DFT results

Crystal, Case, Theory, Remark, Result
"H-covered Si(001)-2×1, strained by −3.0% in its plane", "neutral As atom on Si's site, 2.22 nm² cell", rev-vdW-DF2//r2SCAN+rVV10, r2SCAN+rVV10 missed its lab check, segregation energy from the ninth atomic layer to the top atomic layer (negative if favourable) 0.43 eV; segregation energy from the ninth atomic layer to the second atomic layer (negative if favourable) 0.04 eV; segregation energy from the ninth atomic layer to the third atomic layer (between the dimer rows) (negative if favourable) 0.18 eV; segregation energy from the ninth atomic layer to the third atomic layer (under a dimer row) (negative if favourable) -0.01 eV; segregation energy from the ninth atomic layer to the fourth atomic layer (between the dimer rows) (negative if favourable) 0.08 eV; segregation energy from the ninth atomic layer to the fourth atomic layer (under a dimer row) (negative if favourable) 0.01 eV
"clean Si(001)-2×1, strained by +1.5% in its plane", "neutral C atom on Si's site, 2.44 nm² cell", HSE06-D3(BJ)//r2SCAN+rVV10, r2SCAN+rVV10 missed its lab check, segregation energy from the ninth atomic layer to the top atomic layer (negative if favourable) -0.95 eV; segregation energy from the ninth atomic layer to the second atomic layer (negative if favourable) -0.12 eV; segregation energy from the ninth atomic layer to the third atomic layer (between the dimer rows) (negative if favourable) 0.51 eV; segregation energy from the ninth atomic layer to the third atomic layer (under a dimer row) (negative if favourable) -0.62 eV; segregation energy from the ninth atomic layer to the fourth atomic layer (between the dimer rows) (negative if favourable) 0.36 eV; segregation energy from the ninth atomic layer to the fourth atomic layer (under a dimer row) (negative if favourable) -0.71 eV
clean germanium (001) surface with a 2×1 reconstruction, "neutral P atom on Ge's site, 1.28 nm² cell", HSE06-D3(BJ)//r2SCAN+rVV10, r2SCAN+rVV10 missed its lab check, segregation energy from the ninth atomic layer to the top atomic layer (negative if favourable) -0.81 eV; segregation energy from the ninth atomic layer to the second atomic layer (negative if favourable) -0.61 eV; segregation energy from the ninth atomic layer to the third atomic layer (between the dimer rows) (negative if favourable) -0.18 eV; segregation energy from the ninth atomic layer to the third atomic layer (under a dimer row) (negative if favourable) -0.69 eV; segregation energy from the ninth atomic layer to the fourth atomic layer (between the dimer rows) (negative if favourable) -0.18 eV; segregation energy from the ninth atomic layer to the fourth atomic layer (under a dimer row) (negative if favourable) -0.58 eV
Ge(001)-(2×1)-Cl surface, "neutral Sn atom on Ge's site, 1.28 nm² cell", RPBE//r2SCAN+rVV10, r2SCAN+rVV10 missed its lab check, segregation energy from the ninth atomic layer to the top atomic layer (negative if favourable) -0.26 eV; segregation energy from the ninth atomic layer to the second atomic layer (negative if favourable) -0.01 eV; segregation energy from the ninth atomic layer to the third atomic layer (between the dimer rows) (negative if favourable) -0.13 eV; segregation energy from the ninth atomic layer to the third atomic layer (under a dimer row) (negative if favourable) 0.04 eV; segregation energy from the ninth atomic layer to the fourth atomic layer (between the dimer rows) (negative if favourable) -0.10 eV; segregation energy from the ninth atomic layer to the fourth atomic layer (under a dimer row) (negative if favourable) 0.07 eV
Si(001)-(2×1)-Cl surface, "neutral P atom on Si's site, 2.36 nm² cell", r2SCAN+rVV10, this method missed its lab check, segregation energy from the ninth atomic layer to the top atomic layer (negative if favourable) 0.79 eV; segregation energy from the ninth atomic layer to the second atomic layer (negative if favourable) -0.11 eV; segregation energy from the ninth atomic layer to the third atomic layer (between the dimer rows) (negative if favourable) 0.21 eV; segregation energy from the ninth atomic layer to the third atomic layer (under a dimer row) (negative if favourable) -0.16 eV; segregation energy from the ninth atomic layer to the fourth atomic layer (between the dimer rows) (negative if favourable) 0.13 eV; segregation energy from the ninth atomic layer to the fourth atomic layer (under a dimer row) (negative if favourable) -0.11 eV
clean silicon (001) 2×1 surface under an equibiaxial in-plane strain of −3.0%, "neutral Sn atom on Si's site, 2.22 nm² cell", r2SCAN+rVV10, this method missed its lab check, segregation energy from the ninth atomic layer to the top atomic layer (negative if favourable) -1.16 eV; segregation energy from the ninth atomic layer to the second atomic layer (negative if favourable) -0.35 eV; segregation energy from the ninth atomic layer to the third atomic layer (between the dimer rows) (negative if favourable) -0.32 eV; segregation energy from the ninth atomic layer to the third atomic layer (under a dimer row) (negative if favourable) -0.24 eV; segregation energy from the ninth atomic layer to the fourth atomic layer (between the dimer rows) (negative if favourable) -0.25 eV; segregation energy from the ninth atomic layer to the fourth atomic layer (under a dimer row) (negative if favourable) 0.09 eV
"H-covered Si(001)-2×1, strained by +3.0% in its plane", "neutral In atom on Si's site, 2.51 nm² cell", r2SCAN+rVV10, this method missed its lab check, segregation energy from the ninth atomic layer to the top atomic layer (negative if favourable) 0.09 eV; segregation energy from the ninth atomic layer to the second atomic layer (negative if favourable) -0.11 eV; segregation energy from the ninth atomic layer to the third atomic layer (between the dimer rows) (negative if favourable) -0.33 eV; segregation energy from the ninth atomic layer to the third atomic layer (under a dimer row) (negative if favourable) 0.26 eV; segregation energy from the ninth atomic layer to the fourth atomic layer (between the dimer rows) (negative if favourable) -0.19 eV; segregation energy from the ninth atomic layer to the fourth atomic layer (under a dimer row) (negative if favourable) 0.22 eV
H-covered diamond(001)-2×1, "neutral N atom on C's site, 1.01 nm² cell", rev-vdW-DF2//r2SCAN+rVV10, r2SCAN+rVV10 missed its lab check; a carrier lies partly on the slab's underside; its electronic state is in doubt, segregation energy from the ninth atomic layer to the top atomic layer (negative if favourable) -0.64 eV; segregation energy from the ninth atomic layer to the fourth atomic layer (under a dimer row) (negative if favourable) -0.22 eV; segregation energy from the ninth atomic layer to the sixth atomic layer (negative if favourable) 0.13 eV
Cl-covered Si(001)-2×1, "neutral N atom on Si's site, 2.36 nm² cell", RPBE//r2SCAN+rVV10, r2SCAN+rVV10 missed its lab check; includes a rearrangement of the surface; the dopant has lost some of that site's bonds, segregation energy from the ninth atomic layer to the top atomic layer (negative if favourable) -0.61 eV; segregation energy from the ninth atomic layer to the second atomic layer (negative if favourable) -0.74 eV
H-covered diamond(001)-2×1, "neutral P atom on C's site, 1.01 nm² cell", rev-vdW-DF2//r2SCAN+rVV10, r2SCAN+rVV10 missed its lab check; a carrier lies partly on the slab's underside; includes a rearrangement of the surface; its electronic state is in doubt, "segregation energy from the ninth atomic layer to the top atomic layer (negative if favourable) -3.29 eV; segregation energy from the ninth atomic layer to the top atomic layer, with that site's H gone to the gas as ½ H2 (negative if favourable) -5.00 eV"